| Crystal | Symmetry | System | Method | Remark | Result |
|---|---|---|---|---|---|
| rutile GeO2 | P42/mnm | N on O's site | r2SCAN with HSE06 band edges | this method missed its lab check | maximum stable charge state, q_max 0.00 e; lowest stable charge state q -1 e |
| aqueous Si(OSiH₃)₂(OH)-OSiH₃ + H₂PO₄⁻ reaction (Si–O cleavage, SiO₂ cluster model) | - | 3 extra explicit H2O, [etchant] = 1 M, associative pathway | LC-ωPBE-D3(BJ)/SMD//B3LYP-D4 | this method missed its lab check | activation free energy at 25 °C (largest rise from the reactants or any earlier minimum) 54.7 kJ mol⁻¹; base-10 logarithm of the per-bond Eyring rate in s⁻¹ at 25 °C and an etchant concentration of 1 mol L⁻¹ 3.2 |
| gaseous [CuCl]2 | - | name: copper monochloride dimer | CCSD(T)//ωB97X-D3(BJ) | - | vertical IE 9.41 eV |
| first transition state in the aqueous oxidation of the Si-Si bond of Si(SiH3)(OH)2-SiH3 (a cluster model of silicon) by HO2⁻ | - | 3 further explicit waters, etchant at 1 mol/L, multistep oxidation; at this point: Si-O forms | ωB97M-V/SMD//B3LYP-D4 | - | Wiberg bond index of the Si–Si bond to the leaving group 0.91; IAO atomic charge at the Si centre 1.10 e; IAO charge on the leaving Si 0.32 e; Wiberg bond index of the forming Si–O bond 0.22 |
| α-Al₂O₃(0001) slab with a fluorinated surface holding 15.3 F per nm² | - | ligand transfer F* + BCl3 → Cl* + BFCl2, which hands Cl to a top Al atom (originally bonded to 3 O and 3 F; already with 1 Cl in place of as many F), 1.37 nm² surface cell | r2SCAN+rVV10 | this method missed its lab check on barriers; a surface atom is also pulled from its site; the product has a lower form | overall barrier height with desorption, max(E_j − E_i) for state j after state i 2.43 eV |
| reaction (Cp)* → CHCHCHCHCH* on Si-terminated TaSi2(10-12) | - | - | RPBE//rev-vdW-DF2 | - | transition-state energy relative to the adsorbed reactant 1.18 eV |
| single adsorbed chlorine atom on the uncovered (100) facet of c-TaN in its distorted geometry | - | - | transition-state theory on rev-vdW-DF2 | the same calculation in r2SCAN+rVV10 missed its lab check on barriers; a soft, vacancy-free slab, unlike the real crystal | hop frequency per pathway in the easiest direction at 25 °C 5.8e+06 s⁻¹; hop frequency per pathway in the easiest direction at 100 °C 7.8e+07 s⁻¹; hop frequency per pathway in the easiest direction at 250 °C 1.5e+09 s⁻¹; hop frequency per pathway in the easiest direction at 400 °C 7.7e+09 s⁻¹ |
| dimerized Si(100) (2×1) fully covered by OH/H pairs, one per dimer, with the OH groups in line along one side of the row | - | C atom (in C3H7O; bonded to 3 H and C; one of 2 alike) of reacted acetone (turned into C3H7O (with H from the slab, on Si)), 0.85 nm⁻² coverage | PBEsol ΔSCF on r2SCAN+rVV10 geometries | not checked against measurements; other products may be lower | core-level C 1s binding-energy shift (relative to C bonded to 3 H and C in gaseous acetone) -2.08 eV |
| amorphous indium gallium zinc oxide with an atomic ratio of In:Ga:Zn = 1:3:6 | - | O atom (bonded to 2 Ga and 1 Zn; 3.38 Å from the defect) at an O vacancy holding two H (charge 0; as two H on metals; the missing O was bonded to 1 In, 1 Ga and 2 Zn; nearest metals Ga at 1.8 Å, Zn at 1.8 Å, Zn at 2.5 Å, In at 2.9 Å and Zn at 3.5 Å) | LAK on r2SCAN geometries | such values missed their lab check; a learned potential made the glass; includes a lasting rearrangement of the glass | C_Q(¹⁷O) 4.59 MHz |
| cubic aluminum | Fm3̄m | interstitial H atom, 108 atoms in the defect-free supercell | r²SCAN | - | Bader charge on H -1.17 e; nearest H–Al separation 1.85 angstrom; number of atoms in the first coordination shell around H 4; Ω_rel 4.2 Å3; isotropic part of the elastic dipole tensor 2.4 eV |
| baddeleyite (zirconium dioxide) | - | Zr-site vacancy, charge -3, spin 1/2, about C1 symmetry, nucleus: O with 2 Zr at 1.92 to 1.96 Å, 2.86 Å from the atom with the most spin | PBEsol on HSE06 geometries | this charge is never the stable one | isotropic part of the ¹⁷O hyperfine tensor -3.84 MHz; axial component of the ¹⁷O hyperfine tensor, (A∥ − A_iso)/2 -3.91 MHz; ¹⁷O quadrupole coupling constant 1.34 MHz; atomic spin population (Voronoi partitioning) 0.022 electrons |
| reactant complex of the gas-phase reaction MoCp2 + SiH3OH → MoH(OSiH3)Cp2 | - | triplet; second reactant: a molecular model of a lone silanol, in its smallest model; surface modeled: silica | r2SCAN-D4//ωB97X-D3(BJ) | not checked against measurements | ΔH_298 with respect to the isolated reactants -29.1 kJ mol⁻¹ |
| gallium(III) nitride | - | F substituting for N, charge state 0 | r²SCAN | - | Bader charge on a single Ga atom at 2.8 Å from the defect centre, the higher of 2 distinct values there 1.63 e; Bader partial charge q on one nitrogen atom lying 2.9 Å from the defect center -1.61 e; Bader partial charge q on one nitrogen atom lying 3.0 Å from the defect center -1.61 e; Bader partial charge q on one gallium atom lying 3.1 Å from the defect center 1.62 e; Bader partial charge q on one gallium atom lying 3.2 Å from the defect center 1.61 e; Bader partial charge q on one gallium atom lying 3.3 Å from the defect center 1.62 e |
| IrF* dissociation to Ir* and F* on Ir(211) at a preadsorbed B coverage of 16.4 nm⁻² | - | surface cell area 1.09 nm² | rev-vdW-DF2 | this method missed its lab check on clean surfaces' barriers; the saddle has no imaginary mode on a rigid slab; the surface itself rearranges | transition-state energy relative to the adsorbed reactant 0.58 eV; transition-state destabilization relative to the clean surface, both energies referenced to the gas (positive = less stable) -0.82 eV |
| Si₂₈B₆P₄O₇₅ glass (a borophosphosilicate with Si, B and P in the atomic proportions 14:3:2) | - | reaction P=O + HF → P(F)-OH of one molecule with one P=O bond, at one 1.45 Å bond picked as typical, with the attacked P bonded to O at 1.45, O at 1.57, O at 1.57 and O at 1.58 Å, and the double bond's O to P at 1.45 Å, the 1st of 2 such | transition-state theory on r2SCAN+rVV10 | not checked against measurements; the glass is a bond-switching model; no tunnelling or back reaction | base-10 logarithm of the ZPE-inclusive rate prefactor in s⁻¹ at 25 °C 12.5; log10 of the rate constant in s⁻¹ from the pre-reaction complex at 400 °C 4.9; log10 per-bond rate (s⁻¹, equilibrated with 1 bar of gas, 400 °C) 3.1; base-10 logarithm of the ZPE-inclusive rate prefactor in s⁻¹ at 400 °C 12.2; log10 of the rate constant in s⁻¹ from the pre-reaction complex at 900 °C 7.9; log10 per-bond rate (s⁻¹, equilibrated with 1 bar of gas, 900 °C) 4.2 |
| amorphous indium gallium zinc oxide with an atomic ratio of In:Ga:Zn = 10:1:1 | - | Zn atom (bonded to 4 O and 1 H; to 5 O without the defect; 1.87 Å from the defect) at an O vacancy holding one H (charge -1; as H on metal; the missing O was bonded to 3 In and 1 Zn; nearest metals In at 1.7 Å, In at 2.0 Å, In at 2.3 Å, In at 3.5 Å and In at 3.9 Å) | r²SCAN | such values missed their lab check; a learned potential made the glass; it may ionize in a larger cell; metals trap two of the electrons, and in HSE06 such forms are almost never as stable as charge +1 | QCC C_Q for Zn-67 12.3 MHz; asymmetry parameter η of the electric field gradient tensor 0.69 |
| *MoO(CH₂CHCH₂) → *Mo(CH₂CHCH₂) + *O over Mo(321) | - | - | harmonic transition-state theory on optB88-vdW//rev-vdW-DF2 | the same calculation in rev-vdW-DF2 missed its lab check on barriers | log10 of the rate constant of the forward reaction in s⁻¹ at 200 °C 7.8; log10 of the rate constant of the forward reaction in s⁻¹ at 300 °C 8.7; log10 of the rate constant of the forward reaction in s⁻¹ at 400 °C 9.3; log10 of the reverse rate constant in s⁻¹ at 300 °C, per site at unit coverages 7.3 |
| interstitial H near the interface of SiO2 on Si(001) under 1.5% biaxial tension | - | 0.4 Å into the amorphous SiO2 from interface 1, bonded to 1 Si at charge +1, bonded to 1 H at charge -1 | r²SCAN | one site in one model; one charge is only metastable; includes a wider rearrangement of the stack; the defect moves or rebonds away from this site; not converged with the cell's size; its depth differs with its charge; the same calculation in HSE06 missed its lab check | defect level (+1/-1) above E_V of silicon 0.73 eV |
| aluminum nitride | - | Ge substituting for N, charge 0, spin 1/2, about C1 symmetry, nucleus: Al with 3 N at 1.87 to 1.89 Å and 1 Ge at 2.24 Å, 2.24 Å from the atom with the most spin | HSE06 | the isotropic part lacks core polarization | isotropic hyperfine parameter a for ²⁷Al -9.54 MHz; axial hyperfine coupling constant b of ²⁷Al with A∥ = a + 2b 2.00 MHz |
| clean Ru(0001) | - | reaction Ru(EtCp)(dmpd) → C14H19Ru* + H* (by C-H scission; Ru(EtCp)(dmpd) = (2,4-dimethylpentadienyl)(ethylcyclopentadienyl)ruthenium) at a full inhibitor layer of butylphosphonic acid (bound by BuPO3H2 → PC4H10O3* + ½ H2; 5.7 per nm²), 1.57 nm² supercell | optB88-vdW//r2SCAN+rVV10 | not checked against measurements; a surface atom is drawn up, over an unknown barrier; from a constrained structure, not a true saddle; the reference layer relaxed to a lower form | apparent barrier (transition state vs. separated reactants) 6.83 eV; surface reaction barrier starting from the adsorbed state 7.62 eV; ΔE_TS = E_TS(with inhibitor) − E_TS(without inhibitor), best site on each surface 7.88 eV |
| O vacancy in the vicinity of the a-InGaZnO₄/a-SiO₂ interface | - | 0.7 Å into the amorphous InGaZnO4 from interface 2, total charge +1, reaction: H in the O vacancy → the vacancy + H on a nearby anion | r²SCAN | one path at one site in one model; the reactants have a lower arrangement; the products have a lower arrangement; only H's modes are counted; not checked against measurements | vibrational zero-point term in the forward activation barrier for ¹H -0.086 eV; zero-point energy of the transition state minus that of the reactant state, with deuterium -0.061 eV; ΔZPE of the reverse barrier with hydrogen -0.168 eV; zero-point vibrational energy correction to the reverse activation barrier, deuterium isotope -0.119 eV; zero-point energy contribution to ΔE of reaction, with hydrogen 0.083 eV; change in reaction energy due to zero-point energy, deuterated 0.059 eV |
| hexagonal ZrRhSn | P6̄2c | after r2SCAN structural relaxation | HSE06 + Boltzmann transport with a constant mean free path | the same calculation in r2SCAN missed its lab check; so anisotropic that a polycrystal's value can lie far from the mean | effective carrier density derived from the magnitude of the averaged Hall coefficient at 295 K 0.440 ×10²² cm⁻³; μ_Hall/ℓ (T = 295 K, MFP ℓ in nm) 3.94 cm² V⁻¹ s⁻¹ |
| 180°-twisted PtS₂ bilayer with AbC AcB stacking | - | out-of-plane pressure of 1 GPa, stacking labeled bottom to top, anions in uppercase | rev-vdW-DF2 | not checked against measurements | E_v vs. top-surface vacuum level -5.887 eV; CBM energy referenced to the top-surface vacuum level -4.921 eV |
| amorphous indium gallium zinc oxide with an atomic ratio of In:Ga:Zn = 1:3:2 | - | O atom (bonded to 2 In and 1 Ga; 2.86 Å from the defect) at interstitial H (charge +1; as a hydroxyl; nearest metals Ga at 2.5 Å, Zn at 2.7 Å, In at 2.8 Å, Ga at 3.4 Å and Ga at 3.4 Å) | r²SCAN | such values missed their lab check; a learned potential made the glass | C_Q(¹⁷O) 5.70 MHz; asymmetry parameter η of the electric field gradient tensor 0.14 |
| amorphous Ga-Zn oxide (Ga:Zn = 1:2) | - | O atom (bonded to 2 Ga and 1 Zn at 1.82 to 1.95 Å), defect-free, quenched sample 2 | r2SCAN with semicore states | such values missed their lab check; a learned potential made the glass | C_Q(¹⁷O) 5.02 MHz |
| amorphous InGaZnO4 | - | H atom (of a hydroxyl; nearest O at 0.988 and 1.82 Å; its O has Ga at 1.98 Å (which has 5 O), In at 2.14 Å (6 O)) at interstitial H (charge -1; as a hydroxyl; nearest metals Ga at 2.5 Å, In at 2.6 Å, Zn at 2.8 Å, Zn at 2.9 Å and In at 3.1 Å) | HSE06 on r2SCAN geometries | such values missed their lab check, which had only other elements; a learned potential made the glass; it may ionize in a larger cell; metals trap two of the electrons, and in HSE06 such forms are almost never as stable as charge +1 | ²H quadrupole coupling C_Q (eQV_zz/h) 0.225 MHz; asymmetry parameter η of the electric field gradient tensor 0.08 |
| bare, unpassivated (110) NiAl | - | Mg atom (bonded to 5 C, and to 2 Ni and Al of the surface) of intact adsorbed MgCp2, 1.08 nm⁻² coverage | r2SCAN ΔSCF on r2SCAN+rVV10 geometries | its lab check passed, but had no case like this; partly dissociated, with a bond stretched by over 18%; its calibration, in a metal, may not carry over | binding energy E_b of the magnesium 2p3/2 level with respect to the Fermi energy after calibration to one experimental line 50.42 eV |
| gas-phase ligand exchange Pt(CH3)2(cod) + SiH2Cl2 → Pt(CH3)(cod)Cl + SiH2ClCH3 | - | cod: 1,5-cyclooctadiene | transition-state theory with Eckart tunneling on PBE0-D3(BJ)//ωB97X-D3(BJ) | not checked against measurements; part of the path wasn't followed, so the barrier may be higher | log10 k_HPL at 100 °C (k in cm³/molecule/s) -31.7; log10 k_HPL at 200 °C (k in cm³/molecule/s) -28.5; log10 k_HPL at 300 °C (k in cm³/molecule/s) -26.3; log10 k_HPL at 400 °C (k in cm³/molecule/s) -24.8 |
| amorphous In-Ga-O with In:Ga = 1:5 | - | O atom (of a hydroxyl; neighbours Ga at 1.88 Å (which has 5 O), Ga at 1.95 Å (6 O); H at 1.004 Å; 1.0 Å from the defect) at interstitial H (charge -1; as a hydroxyl; nearest metals Ga at 2.3 Å, Ga at 2.4 Å, In at 2.6 Å, Ga at 2.8 Å and Ga at 3.0 Å) | r2SCAN ΔSCF | a learned potential made the glass; metals trap two of the electrons, and in HSE06 such forms are almost never as stable as charge +1; without the cell's charged background, about 0.2 eV higher per unit of positive charge | E_B(O 1s) − ⟨E_B(O 1s, defect-free film)⟩ 0.56 eV |
| thermal ALD cycle MoO₂Cl₂ → purge → SiCl₄ → purge → H₂ → purge for Mo₃Si on the Si-terminated (110) surface of Mo₃Si | - | doses: 10 Pa for 2 s then 100 Pa for 10 s then 100 Pa for 10 s, with 5 s purges | a mean-field microkinetic model on r2SCAN+rVV10//rev-vdW-DF2 (worse than guessing on published processes) | this model missed its lab check; saturation is unsure, as dense layers rebuild the surface; self-limited growth, with solid SiO2 favoured; the cycles swing, perhaps falsely, and their mean is taken | net Mo deposition per ALD cycle at 400 °C 1.3 atoms/nm²; net Si deposition per ALD cycle at 400 °C 0.40 atoms/nm² |
| oxygen-vacancy–hydrogen complex near the interface of an amorphous HfO₂ film on amorphous In₃GaZn₂O₈ | - | a-In₃GaZn₂O₈ side of interface 1, d = 2.9 Å | HSE06 | one site in one model; not checked against measurements | binding energy E_b referenced to an isolated H atom, positive for a bound state, with the defect charge unchanged at +1 2.74 eV |
| amorphous H₁₂Si₁₀₈ (a-Si:H, 10 at.% H) | - | reaction Si-Si + H2 → Si-H + H-Si of one molecule with one Si-Si bond, reaction at one typical bond 2.33 Å long, with 4 Si around the attacked silicon and 4 Si around the outgoing one, whose remaining bonds lie 89°, 111° and 134° from the reacting bond | PBE0-D3(BJ) on r2SCAN+rVV10 geometries | not checked against measurements; a learned potential made the glass; some cells of the glass have a lower form | E(pre-reaction complex) − E(empty glass) − E(free molecule) -0.16 eV |